Within r2SCAN+rVV10, Ga2TeSe2 (space group Cc) is found to have a calculated band gap of 1.55 eV.
Within r²SCAN, AlCoB (space group Pmmm) is found to have a density of 5.55 g/cm³, an energy above competing phases of 97 meV/atom, a cohesive energy of 5.10 eV/atom and a states at Fermi level of 0.26 per eV per atom.